Compound & Symmetry & Theory & Result \\
\hline
orthorhombic BaCu₇Zn₅ & Imm2, no. 44 & r2SCAN & Zn–Zn nearest-neighbor distance 2.41 Å; Cu–Cu nearest-neighbor distance 2.47 Å; shortest Cu–Zn distance 2.53 Å; shortest Ba–Cu distance 3.20 Å \\
orthorhombic Y₅Si₂As₂ & Cmce, no. 64 & r2SCAN & Si–Si nearest-neighbor distance 2.67 Å; shortest Y–As distance 2.93 Å \\
trigonal Ti₃MoAs₄ & P3̄m1, no. 164 & r2SCAN & shortest Ti–As distance 2.58 Å; shortest Mo–As distance 2.60 Å \\
rhombohedral BaPtAuIn & R3m, no. 160 & r2SCAN & shortest Pt–In distance 2.73 Å; shortest Au–In distance 2.83 Å; shortest Ba–Pt distance 3.30 Å \\
orthorhombic Fe₂Co & Cmmm, no. 65 & r2SCAN & Fe–Fe nearest-neighbor distance 2.44 Å; shortest Fe–Co distance 2.45 Å \\
rhombohedral Sr₆HoSc(BO₃)₆ & R3̄, no. 148 & r2SCAN & shortest B–O distance 1.36 Å; shortest Sc–O distance 2.09 Å; shortest Ho–O distance 2.26 Å; shortest Sr–O distance 2.52 Å \\
C4H2O3 & P212121 & r2SCAN+rVV10 & shortest C–H distance 1.08 Å; shortest C–O distance 1.20 Å \\
Ac3CmZr4O14 & R-3m & r2SCAN & shortest Zr–O distance 2.11 Å; d_NN(Cm–O) 2.25 Å; shortest Ac–O distance 2.41 Å \\
orthorhombic Sr₂Pt₂Al & Immm, no. 71 & r2SCAN & shortest Pt–Al distance 2.55 Å; shortest Sr–Pt distance 3.19 Å \\
tetragonal Hf₅CrSb₂ & I4/mcm, no. 140 & r2SCAN & Cr–Cr nearest-neighbor distance 2.77 Å; Hf–Hf nearest-neighbor distance 2.77 Å; shortest Hf–Cr distance 2.79 Å; shortest Hf–Sb distance 2.88 Å \\
LaMg2Pd4Zn & R-3m & r2SCAN & shortest Pd–Zn distance 2.57 Å; shortest Mg–Pd distance 2.65 Å; shortest La–Pd distance 3.13 Å \\
hexagonal CaLa₂Mg₆ & P6/mmm, no. 191 & r2SCAN & Mg–Mg nearest-neighbor distance 3.09 Å; Ca–Ca nearest-neighbor distance 3.44 Å; La–La nearest-neighbor distance 3.44 Å \\
orthorhombic Mg₂Ag₄Ga₅ & Immm, no. 71 & r2SCAN & Ga–Ga nearest-neighbor distance 2.56 Å; shortest Ag–Ga distance 2.60 Å; shortest Mg–Ag distance 2.85 Å \\
orthorhombic Ca₃CuAu₆Ge₄ & Imm2, no. 44 & r2SCAN & shortest Au–Ge distance 2.55 Å; Ge–Ge nearest-neighbor distance 2.62 Å; shortest Cu–Au distance 2.64 Å; shortest Cu–Ge distance 2.64 Å; shortest Ca–Au distance 3.03 Å \\
orthorhombic EuSbO₂Br & Cmcm, no. 63 & r2SCAN & shortest Sb–O distance 2.10 Å; shortest Eu–O distance 2.52 Å; shortest Eu–Br distance 3.20 Å \\
triclinic C₁₂H₁₀CuN₁₂ & P1̄, no. 2 & r2SCAN+rVV10 & shortest N–H distance 1.01 Å; shortest C–H distance 1.08 Å; shortest C–N distance 1.17 Å; shortest Cu–N distance 1.95 Å \\